{"compound": "chrysoberyl (BeAl₂O₄)", "system": "(121)-oriented surface", "method": "r²SCAN", "ionization energy [eV]": 7.2}
{"compound": "CrTeI", "space_group": "I41md", "method": "r2SCAN+rVV10 fit to orders, Monte Carlo", "Curie temperature from energy mapping [K]": 278}